Compound, Symmetry, System, Method, Remark, Result, lab value
monoclinic Cu2In2S3Te, "C2, no. 5", "temperature: 300, mass of: In, mass: 69.7", "Boltzmann equation in r2SCAN, with In's mass set to 69.7", -, "average lattice thermal conductivity at 300 K (BTE, r2SCAN) with the atomic mass of one element changed 6.14 W/m·K; maximum directional κ_L at 300 K from the r2SCAN phonon Boltzmann transport equation with one element's mass modified 6.38 W/m·K; lattice thermal conductivity along the least conductive direction at 300 K (BTE, r2SCAN, one element's atomic mass modified) 5.97 W/m·K; ratio of maximum to minimum directional lattice thermal conductivity at 300 K from the Boltzmann transport equation with r2SCAN and an altered atomic mass for one element 1.07; orientationally averaged lattice thermal conductivity κ_l at 300 K with monoisotopic elements and mass substitution on one species (Peierls–Boltzmann equation, r2SCAN) 6.19 W/m·K; mean phonon Γ/ω at 300 K (r2SCAN BTE, atomic mass of one species altered) 2.54 %", -
GaTeCl, Pnnm, -, rev-vdW-DF2, -, mass density 4.45 g/cm^3; energy relative to competing phases -47 meV per atom, GaTeCl (phase not stated): density = 4.17 g/cm³
triclinic Ge3Si13(1-22) slab, "P1, no. 1", -, r²SCAN, may be polar, E_surf 1.58 J/m^2, -
takedaite (calcium orthoborate), -, -, r2SCAN0, -, calculated band-gap energy 7.93 eV, -